Relaxed structures from a DFT study of an O vacancy near the interface of SiO2 on relaxed Si0.25Ge0.75(001)

They can include metastable forms and reference structures, such as a clean host or a free molecule. Learned potentials proposed many of the starting structures, and made any amorphous part.

A periodic cell (Ge70H4O71Si66, charge -2), relaxed in r2SCAN:
211
Lattice="11.2212 0 0 0 11.2212 0 0.0683 0.5976 30.4881" pbc="T T T"
O 10.636 5.524 0.204
O 11.152 0.322 0.291
Si 1.081 1.562 0.376
O 5.49 9.267 0.425
Ge 6.687 1.177 0.524
Ge 1.693 7.425 0.513
O 3.64 11.024 0.54
Si 4.811 4.838 0.785
Si 6.709 6.371 0.793
Si 10.123 10.415 0.811
Si 9.684 4.423 0.931
Si 2.687 0.473 1.741
Si 5.922 8.375 1.738
Ge 2.917 5.83 1.921
Ge 8.381 0.204 2.041
Ge 5.671 2.929 1.963
Ge 11.187 2.916 1.997
Ge 0.126 8.682 1.97
Ge 8.358 5.714 2.35
Ge 4.136 1.591 3.314
Ge 1.445 4.382 3.31
Ge 4.309 7.297 3.305
Ge 7.072 9.842 3.328
Ge 1.614 10.084 3.295
Ge 9.883 7.285 3.416
Ge 9.765 1.627 3.495
Ge 7.021 4.192 3.614
Ge 0.045 0.138 4.736
Ge 5.594 0.105 4.675
Si 2.911 8.652 4.745
Si 2.834 3.017 4.752
Ge 0.049 5.787 4.763
Ge 5.576 5.759 4.801
Si 8.495 8.621 4.826
Si 8.466 2.936 4.986
Ge 1.442 1.601 6.127
Ge 1.489 7.229 6.121
Ge 7.076 7.18 6.147
Ge 7.015 1.493 6.187
Si 4.178 4.368 6.177
Si 9.875 4.392 6.196
Si 4.245 9.987 6.152
Si 9.872 9.993 6.174
Ge 2.857 0.168 7.542
Ge 5.598 2.967 7.55
Ge 5.641 8.605 7.541
Ge 0.04 2.992 7.567
Ge 2.829 5.776 7.566
Ge 8.473 5.771 7.578
Ge 0.037 8.598 7.558
Ge 8.476 11.35 7.582
Ge 4.209 1.59 9.014
Ge 9.85 1.584 8.994
Ge 7.058 4.341 8.982
Ge 1.448 4.364 9.009
Ge 4.23 7.203 8.976
Ge 9.839 7.206 9.009
Ge 1.464 9.979 8.997
Ge 7.063 9.96 9.003
Si 2.85 3 10.41
Si 8.477 2.979 10.383
Ge 11.221 5.747 10.405
Ge 5.619 5.758 10.376
Si 2.866 8.592 10.392
Si 8.441 8.594 10.4
Ge 0.036 11.383 10.414
Ge 5.643 11.385 10.404
Si 9.816 9.97 11.741
Ge 1.469 1.616 11.81
Ge 7.09 1.607 11.79
Si 9.824 4.34 11.782
Si 4.22 4.375 11.771
Ge 1.457 7.164 11.759
Ge 7.035 7.186 11.773
Si 4.243 9.97 11.76
Ge 11.185 8.55 13.092
Ge 11.244 3.015 13.221
Ge 5.66 3.06 13.164
Ge 2.83 5.722 13.205
Ge 8.428 5.733 13.151
Ge 5.593 8.578 13.192
Ge 2.911 11.39 13.156
Ge 8.493 11.374 13.184
Ge 1.391 9.965 14.426
Ge 4.346 1.611 14.585
Ge 9.846 1.608 14.642
Ge 9.839 7.101 14.564
Ge 4.138 7.196 14.638
Ge 7.095 9.928 14.581
Ge 1.45 4.35 14.732
Ge 7.001 4.466 14.687
Si 8.52 8.544 15.943
Si 2.659 8.599 15.927
Si 2.886 2.877 16.047
Si 8.424 3.022 15.991
Ge 0.086 11.355 15.966
Ge 5.769 11.371 16.005
Ge 11.244 5.83 16.145
Ge 5.566 5.928 16.141
Ge 3.776 10.374 17.03
Si 2.049 0.864 17.133
Si 10.316 9.527 17.136
Si 0.834 7.847 17.273
Si 7.225 1.552 17.353
Si 4.27 4.3 17.378
Si 7.056 7.406 17.423
Ge 9.897 4.215 17.488
H 10.91 3.171 17.982
O 8.432 0.931 18.321
O 7.735 6.293 18.39
Si 5.554 2.673 18.535
O 3.307 5.087 18.502
O 6.487 8.566 18.458
H 3.97 10.021 18.502
O 9.911 9.972 18.678
O 1.875 0.803 18.797
O 1.041 7.714 18.924
O 4.379 1.615 18.996
Si 8.88 5.52 19.222
Si 9.015 11.105 19.412
O 0.889 5.213 19.623
Si 2.939 1.59 19.734
O 2.284 3.047 19.847
Si 2.383 4.629 19.753
O 9.95 6.627 19.757
O 6.248 3.198 19.902
Si 0.331 6.698 19.967
Si 6.649 9.173 19.955
O 7.709 10.384 20.052
O 9.948 0.637 20.524
O 8.154 4.867 20.523
O 5.206 9.717 20.488
Si 6.708 4.291 20.98
O 5.563 5.434 21.02
O 7.126 8.011 20.997
O 3.188 1.011 21.204
O 2.969 5.134 21.159
O 3.957 7.525 21.208
O 0.675 7.1 21.483
Si 4.209 6.001 21.687
Si 4.398 8.999 21.709
Si 10.552 11.481 21.999
O 3.1 9.826 22.166
O 10.045 9.964 22.203
O 0.947 11.459 22.185
O 6.853 3.518 22.372
Si 2.551 11.345 22.389
Si 6.905 7.992 22.61
O 5.499 8.778 22.903
O 9.943 1.252 23.109
O 6.864 6.475 23.142
Si 0.471 6.83 23.064
O 4.212 5.895 23.293
O 10.979 5.412 23.366
O 8.102 8.706 23.373
Si 9.642 9.113 23.506
O 10.679 7.915 23.663
O 3.099 0.605 23.827
O 1.885 6.957 23.816
Si 6.553 3.032 23.88
O 5.218 2.137 23.955
O 7.714 2.017 24.325
Si 9.32 1.938 24.443
O 9.833 3.442 24.526
Si 3.194 6.303 24.495
Si 7.115 5.9 24.647
Si 10.112 5.002 24.684
O 6.484 4.402 24.77
O 8.711 5.81 24.799
O 9.709 9.974 24.824
Si 4.128 1.341 24.856
O 2.858 4.985 25.322
O 3.889 7.407 25.448
O 3.341 2.444 25.683
O 6.468 6.969 25.691
O 9.621 1.093 25.783
O 4.793 11.533 25.931
O 10.936 5.376 26.007
Si 10.19 10.832 26.068
O 0.582 10.775 26.186
Si 3.198 3.859 26.436
Si 5.15 7.589 26.452
O 5.202 9.15 26.884
Si 0.77 2.68 27.088
O 4.601 4.2 27.163
Si 4.497 10.583 27.233
O 9.558 10.169 27.399
O 2.892 10.452 27.387
O 2.047 3.731 27.516
Si 10.702 5.125 27.599
Si 1.394 11.025 27.588
O 4.981 6.722 27.803
O 1.252 1.336 28.034
O 10.812 3.563 27.972
O 9.207 5.679 27.974
Si 5.219 5.182 28.27
O 0.579 6.086 28.326
O 6.788 4.791 28.37
O 0.64 10.103 28.699
O 5.045 11.161 28.666
Si 10.289 9.68 28.759
O 10.3 8.095 29.004
Si 8.07 5.464 29.092
Si 0.194 7.041 29.573
O 4.519 5.018 29.714
H 7.439 2.345 29.775
O 7.516 6.85 29.778
O 9.48 10.374 29.967
O 8.685 4.498 30.26
Si 5.131 11.317 30.309
H 2.778 9.025 30.458

A periodic cell (Ge70H4O71Si66, charge +2), relaxed in r2SCAN:
211
Lattice="11.2212 0 0 0 11.2212 0 0.0683 0.5976 30.4881" pbc="T T T"
O 10.628 5.565 0.057
O 11.115 0.344 0.27
O 3.624 11.165 0.347
Ge 6.714 1.2 0.441
Ge 1.69 7.443 0.381
O 5.408 9.327 0.422
Si 0.982 1.574 0.479
Si 4.838 4.849 0.701
Si 6.735 6.405 0.679
Si 10.092 10.389 0.747
Si 9.68 4.517 0.851
Si 2.756 0.489 1.645
Si 5.925 8.403 1.669
Ge 2.929 5.861 1.821
Ge 5.72 2.962 1.901
Ge 0.135 8.67 1.89
Ge 8.37 0.218 1.984
Ge 11.141 3.05 1.985
Ge 8.362 5.788 2.285
Ge 4.174 1.644 3.238
Ge 4.317 7.311 3.223
Ge 1.6 10.108 3.191
Ge 1.488 4.437 3.256
Ge 7.081 9.856 3.273
Ge 9.77 1.638 3.41
Ge 9.897 7.317 3.362
Ge 7.055 4.234 3.537
Ge 5.593 0.121 4.632
Ge 0.069 0.171 4.689
Si 2.854 3.041 4.708
Ge 0.057 5.81 4.729
Ge 5.589 5.796 4.748
Si 2.929 8.69 4.672
Si 8.5 8.646 4.792
Si 8.486 2.966 4.931
Ge 1.5 7.266 6.049
Ge 7.023 1.518 6.116
Ge 1.461 1.628 6.079
Si 4.203 4.396 6.115
Ge 7.085 7.2 6.102
Si 4.247 10.009 6.102
Si 9.884 10.018 6.113
Si 9.887 4.41 6.152
Ge 2.864 0.187 7.522
Ge 0.053 3.007 7.547
Ge 5.612 2.989 7.523
Ge 2.843 5.81 7.53
Ge 0.05 8.623 7.53
Ge 5.646 8.622 7.518
Ge 8.478 0.148 7.551
Ge 8.476 5.789 7.556
Ge 4.237 7.223 8.946
Ge 4.225 1.604 8.977
Ge 9.852 1.602 8.956
Ge 1.46 4.391 8.967
Ge 7.065 4.358 8.952
Ge 9.851 7.222 8.968
Ge 1.47 9.999 8.965
Ge 7.065 9.98 8.966
Si 2.857 3.017 10.393
Si 8.477 2.987 10.379
Ge 5.621 5.775 10.377
Ge 11.231 5.764 10.398
Si 2.863 8.605 10.389
Si 8.444 8.606 10.386
Ge 0.034 11.397 10.406
Ge 5.649 11.398 10.404
Si 4.244 9.978 11.746
Si 9.817 9.979 11.726
Ge 1.469 1.628 11.784
Ge 7.091 1.617 11.783
Si 9.831 4.348 11.765
Si 4.221 4.386 11.76
Ge 1.462 7.174 11.752
Ge 7.04 7.202 11.761
Ge 11.181 8.556 13.104
Ge 11.244 3.022 13.229
Ge 5.661 3.069 13.176
Ge 2.829 5.729 13.222
Ge 8.428 5.735 13.155
Ge 5.587 8.585 13.203
Ge 2.906 11.399 13.162
Ge 8.491 11.378 13.195
Ge 1.395 9.965 14.431
Ge 4.337 1.619 14.585
Ge 9.848 1.607 14.649
Ge 9.833 7.096 14.566
Ge 7.09 9.931 14.585
Ge 1.445 4.354 14.744
Ge 7.006 4.472 14.698
Ge 4.142 7.197 14.653
Si 8.494 8.527 15.95
Si 2.659 8.602 15.943
Si 8.434 3.03 16.009
Ge 0.081 11.343 15.976
Ge 5.754 11.378 16.007
Si 2.884 2.879 16.062
Ge 11.228 5.819 16.167
Ge 5.567 5.921 16.168
Ge 3.776 10.376 17.05
Si 2.043 0.863 17.144
Si 10.295 9.504 17.132
Si 0.828 7.838 17.293
Si 7.214 1.556 17.357
Si 4.267 4.298 17.412
Ge 9.901 4.203 17.535
Si 7.053 7.388 17.473
H 10.931 3.152 17.973
O 8.418 0.882 18.272
O 7.757 6.267 18.403
O 3.315 5.093 18.525
O 6.471 8.527 18.507
H 3.995 10.019 18.515
Si 5.546 2.663 18.578
O 9.843 9.906 18.66
O 1.859 0.807 18.794
O 1.015 7.71 18.935
O 4.369 1.592 18.99
Si 8.875 5.502 19.286
Si 8.973 11.064 19.391
O 0.901 5.218 19.643
Si 2.93 1.58 19.743
O 2.299 3.046 19.847
Si 2.393 4.63 19.786
O 9.951 6.6 19.818
O 6.215 3.187 19.95
Si 0.335 6.694 20.009
Si 6.621 9.146 20.008
O 7.651 10.391 20.046
O 9.95 0.592 20.457
O 5.162 9.636 20.543
O 8.129 4.839 20.566
Si 6.686 4.265 21.047
O 5.555 5.418 21.113
O 7.154 8.02 21.061
O 3.171 0.98 21.201
O 2.965 5.122 21.197
O 0.707 7.114 21.514
O 3.949 7.486 21.47
Si 4.199 5.931 21.822
Si 4.409 8.988 21.842
Si 10.529 11.431 21.936
O 10.056 9.898 22.13
O 0.917 11.454 22.192
O 3.125 9.849 22.294
O 6.81 3.483 22.438
Si 2.524 11.359 22.413
Si 6.947 8.009 22.677
O 9.821 1.182 23.007
O 5.567 8.83 22.993
Si 0.526 6.852 23.099
O 6.873 6.487 23.215
O 11.038 5.433 23.399
O 4.17 5.658 23.422
O 8.173 8.672 23.449
Si 9.705 9.12 23.495
O 10.769 7.955 23.726
O 3.019 0.725 23.837
O 1.933 6.921 23.876
Si 6.528 3.051 23.966
O 5.1 2.325 24.146
O 9.708 3.447 24.241
Si 9.245 1.924 24.317
O 7.631 1.937 24.37
Si 10.116 4.934 24.628
Si 3.182 6.206 24.595
Si 7.207 5.923 24.705
O 9.81 10.096 24.741
Si 4.008 1.42 24.917
O 6.62 4.415 24.856
O 8.813 5.867 24.864
O 3.956 7.319 25.473
O 2.715 4.991 25.554
O 9.793 1.248 25.689
O 3.109 2.404 25.836
O 6.567 6.976 25.771
O 4.718 11.563 25.917
O 10.963 4.924 26.005
Si 10.271 10.957 25.981
O 0.662 10.894 26.16
Si 5.21 7.569 26.46
Si 3.176 3.829 26.577
O 5.233 9.142 26.86
O 4.668 4.154 27.107
Si 4.522 10.567 27.186
O 9.601 10.307 27.311
O 2.927 10.393 27.432
Si 10.758 4.998 27.591
Si 1.458 11.016 27.565
O 5.022 6.703 27.824
O 2.288 3.764 27.931
O 9.261 5.535 27.931
O 1.411 1.337 28.016
Si 5.256 5.15 28.22
O 0.598 6.083 28.194
O 10.995 3.537 28.291
O 6.816 4.743 28.348
Si 10.285 9.727 28.647
O 5.109 11.181 28.595
Si 1.198 2.804 28.651
O 0.634 10.164 28.677
O 10.312 8.125 28.815
Si 8.096 5.427 29.034
Si 0.188 7.076 29.408
H 7.483 2.366 29.704
O 4.538 4.952 29.665
O 7.578 6.845 29.693
O 9.475 10.358 29.898
Si 5.153 11.359 30.214
O 8.681 4.495 30.252
H 2.781 9.061 30.373

A periodic cell (Ge70H4O71Si66, charge -1, net moment 1 μB), relaxed in r2SCAN:
211
Lattice="11.2212 0 0 0 11.2212 0 0.0683 0.5976 30.4881" pbc="T T T"
O 10.608 5.538 0.206
O 11.149 0.323 0.269
Si 1.073 1.58 0.396
O 5.472 9.267 0.432
Ge 6.678 1.179 0.531
Ge 1.686 7.429 0.525
O 3.62 11.029 0.539
Si 4.798 4.834 0.783
Si 6.693 6.37 0.795
Si 10.123 10.42 0.806
Si 9.672 4.425 0.944
Si 5.909 8.375 1.744
Si 2.673 0.476 1.751
Ge 2.907 5.826 1.926
Ge 8.377 0.203 2.039
Ge 5.66 2.931 1.967
Ge 11.171 2.919 2.014
Ge 0.115 8.687 1.976
Ge 8.34 5.715 2.353
Ge 4.129 1.592 3.32
Ge 1.435 4.383 3.319
Ge 4.299 7.294 3.309
Ge 7.066 9.843 3.33
Ge 1.604 10.087 3.303
Ge 9.872 7.284 3.417
Ge 9.754 1.626 3.501
Ge 7.008 4.192 3.619
Ge 0.036 0.139 4.743
Ge 5.585 0.104 4.68
Si 2.904 8.653 4.749
Si 2.828 3.018 4.757
Ge 0.037 5.788 4.768
Ge 5.567 5.76 4.806
Si 8.488 8.621 4.829
Si 8.456 2.938 4.989
Ge 1.435 1.602 6.131
Ge 1.478 7.23 6.122
Ge 7.005 1.493 6.189
Si 4.17 4.37 6.182
Si 9.865 4.392 6.203
Ge 7.069 7.18 6.15
Si 4.237 9.986 6.158
Si 9.864 9.992 6.178
Ge 2.85 0.17 7.545
Ge 5.636 8.605 7.545
Ge 0.034 2.993 7.571
Ge 5.592 2.968 7.553
Ge 2.821 5.78 7.57
Ge 8.464 5.773 7.582
Ge 0.032 8.6 7.562
Ge 8.466 11.35 7.586
Ge 4.205 1.589 9.015
Ge 9.844 1.585 8.996
Ge 7.052 4.341 8.986
Ge 1.441 4.366 9.012
Ge 4.225 7.205 8.979
Ge 9.834 7.206 9.011
Ge 1.458 9.981 9
Ge 7.056 9.96 9.007
Si 2.846 3.002 10.408
Si 8.472 2.979 10.387
Ge 11.215 5.746 10.409
Ge 5.613 5.76 10.38
Si 2.86 8.594 10.396
Si 8.437 8.596 10.401
Ge 0.029 11.384 10.417
Ge 5.638 11.385 10.408
Si 9.81 9.971 11.745
Ge 1.465 1.618 11.807
Ge 7.085 1.607 11.792
Si 9.821 4.337 11.787
Si 4.215 4.376 11.773
Ge 1.452 7.164 11.76
Ge 7.031 7.187 11.775
Si 4.241 9.97 11.764
Ge 11.184 8.552 13.091
Ge 11.243 3.015 13.224
Ge 5.657 3.061 13.165
Ge 2.826 5.724 13.208
Ge 8.424 5.733 13.153
Ge 5.59 8.578 13.195
Ge 2.908 11.392 13.16
Ge 8.486 11.373 13.188
Ge 1.391 9.964 14.425
Ge 4.343 1.614 14.587
Ge 9.843 1.608 14.641
Ge 9.838 7.101 14.56
Ge 4.139 7.193 14.64
Ge 7.089 9.927 14.585
Ge 1.45 4.349 14.734
Ge 6.999 4.466 14.688
Si 8.516 8.54 15.944
Si 2.664 8.601 15.925
Si 8.427 3.025 15.993
Ge 0.086 11.355 15.962
Ge 5.763 11.372 16.007
Si 2.886 2.879 16.056
Ge 11.245 5.829 16.142
Ge 5.564 5.926 16.147
Ge 3.772 10.376 17.036
Si 2.044 0.865 17.135
Si 10.316 9.527 17.129
Si 0.837 7.845 17.267
Si 7.221 1.556 17.352
Si 4.27 4.304 17.393
Si 7.059 7.399 17.427
Ge 9.9 4.219 17.49
H 10.917 3.177 17.982
O 8.424 0.921 18.314
O 7.732 6.291 18.405
O 3.301 5.086 18.516
O 6.489 8.567 18.455
H 3.966 10.021 18.507
Si 5.555 2.672 18.551
O 9.912 9.966 18.674
O 1.865 0.805 18.799
O 1.035 7.715 18.92
O 4.37 1.617 18.995
Si 8.882 5.516 19.229
Si 9.016 11.1 19.402
Si 2.932 1.592 19.733
O 0.887 5.224 19.657
Si 2.378 4.629 19.768
O 9.946 6.628 19.774
O 2.275 3.047 19.863
O 6.246 3.165 19.935
Si 0.327 6.712 19.975
Si 6.654 9.17 19.951
O 7.717 10.379 20.058
O 9.957 0.636 20.51
O 8.16 4.848 20.529
O 5.213 9.715 20.492
Si 6.719 4.27 20.994
O 5.574 5.414 21.033
O 7.129 8.003 20.991
O 3.188 1.005 21.202
O 2.974 5.129 21.174
O 3.972 7.516 21.215
O 0.669 7.151 21.486
Si 4.221 5.99 21.688
Si 4.409 8.993 21.71
Si 10.557 11.479 21.98
O 3.108 9.818 22.173
O 10.049 9.963 22.19
O 0.95 11.459 22.201
O 6.875 3.511 22.4
Si 2.558 11.336 22.383
Si 6.913 7.982 22.601
O 5.512 8.773 22.905
O 9.931 1.25 23.089
O 6.875 6.467 23.144
Si 0.489 6.881 23.066
O 4.226 5.886 23.298
O 10.998 5.46 23.362
O 8.122 8.677 23.365
Si 9.646 9.129 23.5
O 10.717 7.966 23.71
O 3.113 0.603 23.823
O 1.909 6.984 23.814
Si 6.573 3.047 23.912
O 5.247 2.139 24.009
Si 9.371 1.957 24.433
O 7.767 2.081 24.394
O 9.982 3.428 24.518
Si 3.215 6.326 24.487
Si 7.123 5.903 24.65
Si 10.143 5.01 24.665
O 6.466 4.419 24.792
O 8.72 5.76 24.795
O 9.652 10.033 24.799
Si 4.125 1.341 24.861
O 2.859 5.011 25.329
O 3.919 7.419 25.441
O 3.274 2.444 25.653
O 6.504 6.983 25.696
O 9.766 1.148 25.781
O 10.956 5.366 26.007
Si 10.207 10.835 26.046
O 4.779 11.555 25.96
O 0.604 10.73 26.143
Si 3.23 3.869 26.402
Si 5.178 7.594 26.45
O 5.233 9.153 26.888
O 4.61 4.173 27.164
Si 4.516 10.576 27.248
Si 0.818 2.716 27.299
O 9.574 10.192 27.383
O 2.907 10.414 27.38
O 2.066 3.753 27.496
Si 1.407 10.95 27.548
Si 10.678 5.155 27.59
O 4.985 6.705 27.784
O 1.257 1.288 27.954
O 10.789 3.562 27.952
O 9.183 5.667 27.957
Si 5.221 5.172 28.272
O 0.567 6.058 28.347
O 6.786 4.774 28.372
Si 10.284 9.676 28.75
O 0.641 10.095 28.682
O 5.036 11.164 28.677
O 10.306 8.087 28.963
Si 8.059 5.457 29.102
Si 0.188 7.045 29.586
O 4.506 5.014 29.705
H 7.419 2.338 29.771
O 7.506 6.845 29.776
O 9.485 10.368 29.958
O 8.694 4.491 30.251
Si 5.119 11.322 30.328
H 2.767 9.02 30.444

A periodic cell (Ge70H4O71Si66), relaxed in r2SCAN:
211
Lattice="11.2212 0 0 0 11.2212 0 0.0683 0.5976 30.4881" pbc="T T T"
H 2.699 8.456 0.002
O 10.657 5.506 0.152
O 11.072 0.249 0.406
O 5.486 9.276 0.441
Ge 6.711 1.181 0.527
Ge 1.703 7.421 0.52
O 3.654 11.048 0.462
Si 0.991 1.402 0.624
Si 4.811 4.819 0.758
Si 6.69 6.375 0.767
Si 9.653 4.457 0.879
Si 10.018 10.31 0.856
Si 5.909 8.364 1.742
Si 2.77 0.365 1.759
Ge 5.683 2.926 1.949
Ge 2.926 5.814 1.904
Ge 11.121 2.977 2.001
Ge 0.089 8.613 1.972
Ge 8.331 0.167 2.075
Ge 8.34 5.714 2.323
Ge 4.159 1.587 3.308
Ge 1.461 4.376 3.303
Ge 4.309 7.274 3.302
Ge 1.575 10.03 3.29
Ge 9.865 7.243 3.435
Ge 7.039 9.807 3.361
Ge 9.758 1.58 3.482
Ge 7.025 4.184 3.599
Ge 0.052 0.126 4.741
Si 2.832 2.992 4.744
Si 2.911 8.626 4.739
Ge 5.573 11.298 4.695
Ge 5.583 5.745 4.797
Ge 0.038 5.751 4.77
Si 8.487 8.595 4.837
Si 8.472 2.926 4.965
Ge 1.446 1.585 6.131
Ge 1.48 7.206 6.111
Ge 7.016 1.478 6.17
Si 4.183 4.352 6.163
Si 9.871 4.364 6.206
Ge 7.072 7.158 6.157
Si 4.224 9.965 6.164
Si 9.869 9.971 6.169
Ge 5.605 2.952 7.539
Ge 5.636 8.586 7.543
Ge 2.849 0.151 7.551
Ge 0.04 2.97 7.571
Ge 2.831 5.762 7.556
Ge 8.47 5.751 7.582
Ge 0.039 8.579 7.553
Ge 8.471 11.334 7.575
Ge 4.218 1.573 9.005
Ge 9.847 1.565 8.992
Ge 7.056 4.323 8.984
Ge 1.448 4.353 9.002
Ge 4.228 7.186 8.976
Ge 9.841 7.188 9.004
Ge 7.059 9.947 8.997
Ge 1.459 9.962 8.999
Si 2.856 2.99 10.394
Si 8.476 2.961 10.382
Ge 5.618 5.745 10.376
Ge 11.226 5.733 10.402
Si 2.863 8.576 10.392
Si 8.441 8.582 10.389
Ge 0.029 11.364 10.413
Ge 5.646 11.371 10.402
Si 9.811 9.953 11.741
Ge 1.472 1.604 11.791
Ge 7.09 1.592 11.791
Si 9.828 4.324 11.774
Si 4.219 4.361 11.767
Ge 1.456 7.15 11.761
Ge 7.036 7.178 11.766
Si 4.246 9.955 11.754
Ge 8.434 5.725 13.139
Ge 11.184 8.538 13.092
Ge 2.914 11.379 13.148
Ge 5.663 3.05 13.159
Ge 11.248 3.002 13.211
Ge 2.833 5.71 13.204
Ge 5.596 8.569 13.19
Ge 8.49 11.357 13.186
Ge 1.396 9.955 14.417
Ge 4.348 1.599 14.575
Ge 9.849 1.596 14.631
Ge 9.834 7.09 14.563
Ge 4.147 7.182 14.634
Ge 7.092 9.917 14.588
Ge 1.45 4.338 14.723
Ge 7.009 4.465 14.671
Si 2.671 8.592 15.915
Si 2.887 2.863 16.035
Si 8.434 3.023 15.971
Si 8.511 8.529 15.952
Ge 0.092 11.345 15.954
Ge 5.768 11.369 16.006
Ge 11.247 5.817 16.136
Ge 5.583 5.922 16.138
Ge 3.779 10.364 17.031
Si 2.05 0.855 17.128
Si 10.318 9.519 17.123
Si 7.234 1.564 17.341
Si 0.843 7.837 17.258
Si 4.284 4.286 17.352
Ge 9.909 4.199 17.478
Si 7.062 7.393 17.458
H 10.925 3.15 17.953
O 8.466 0.938 18.271
O 7.739 6.262 18.403
Si 5.554 2.665 18.541
O 3.33 5.1 18.46
O 6.506 8.538 18.515
H 3.977 10 18.499
O 9.909 9.962 18.664
O 1.876 0.805 18.79
O 1.04 7.704 18.908
O 4.396 1.58 18.987
Si 8.892 5.487 19.226
Si 9.026 11.117 19.377
O 0.915 5.198 19.589
Si 2.952 1.586 19.719
Si 2.418 4.638 19.717
O 2.333 3.057 19.817
O 9.963 6.593 19.761
O 6.187 3.225 19.923
Si 0.345 6.672 19.946
Si 6.666 9.207 19.986
O 7.701 10.441 20.021
O 9.963 0.641 20.491
O 8.169 4.822 20.527
O 5.219 9.749 20.511
Si 6.702 4.305 20.987
O 5.617 5.503 21.047
O 3.015 5.157 21.113
O 7.188 8.119 21.088
O 3.169 1.023 21.202
O 3.976 7.564 21.23
O 0.711 7.051 21.465
Si 4.231 6.035 21.674
Si 4.402 9.04 21.729
Si 10.53 11.474 21.97
O 3.083 9.846 22.173
O 10.047 9.945 22.166
O 0.918 11.49 22.211
O 6.809 3.54 22.394
Si 2.527 11.362 22.381
Si 6.926 8.115 22.693
O 5.488 8.852 22.947
Si 0.451 6.786 23.032
O 9.842 1.216 23.07
O 6.907 6.587 23.206
O 4.191 5.907 23.283
O 11.007 5.346 23.362
O 8.084 8.874 23.51
Si 9.673 9.124 23.496
O 10.553 7.801 23.559
O 3.072 0.629 23.824
O 1.837 6.965 23.841
Si 6.506 3.093 23.909
O 5.163 2.213 24.045
Si 9.279 1.923 24.411
O 7.682 2.098 24.371
O 9.933 3.37 24.549
Si 3.174 6.318 24.475
Si 10.124 4.95 24.664
Si 7.124 5.942 24.679
O 6.429 4.472 24.78
O 8.716 5.731 24.822
O 10.061 9.944 24.797
Si 4.068 1.358 24.874
O 2.842 4.988 25.311
O 3.887 7.404 25.435
O 9.615 1.071 25.743
O 3.199 2.415 25.717
O 6.491 7.001 25.75
O 10.957 5.294 26.002
O 4.734 11.552 25.953
Si 10.28 10.864 26.065
O 0.651 11.014 26.335
Si 3.196 3.869 26.408
Si 5.131 7.596 26.456
O 5.141 9.155 26.907
O 4.595 4.161 27.147
Si 4.505 10.611 27.269
Si 0.809 2.743 27.443
O 9.609 10.161 27.361
O 2.055 3.806 27.538
Si 10.688 5.198 27.589
O 2.907 10.563 27.569
O 4.924 6.703 27.792
Si 1.417 11.12 27.764
O 9.192 5.725 27.937
O 10.82 3.644 28.108
Si 5.204 5.169 28.243
O 1.288 1.441 28.348
O 6.781 4.809 28.322
O 0.584 6.151 28.278
O 5.149 11.184 28.659
Si 10.265 9.701 28.763
O 0.608 10.178 28.799
O 10.309 8.12 29.009
Si 8.046 5.497 29.051
Si 0.213 7.073 29.561
O 4.519 4.973 29.693
O 7.497 6.874 29.749
H 7.5 2.329 29.791
O 9.408 10.377 29.949
O 8.673 4.521 30.205
Si 5.185 11.325 30.298
